Computed values

β-Si3N4(0001) covered with NH2 (6.0 nm⁻²) and NH (6.0 nm⁻²), band of the antisymmetric N-H stretch of weakly hydrogen-bonded NH2 bonded to Si (one mode per cell) at the reacting site after the step Ru(chd)(CO)3 → Ru(chd)(CO)2* + CO (chd = 1,3-cyclohexadiene), 1.5 nm² cell
functional: r2SCAN+rVV10
remark: not checked against measurements; the product may have lower forms
IR band intensity per simulation cell (electric field along the surface normal): 14 km/mol